At the r²SCAN level, tetragonal Cu1 Pt2 Sc1 (space group I4/mmm) shows a 300 K lattice-scattering resistivity in the basal plane of 9.360 μΩ cm, a phonon-limited resistivity along the c axis at 300 K of 6.952 μΩ cm, a λ_ep of 0.188 and a 300 K electron mean free path of 16.73 nm.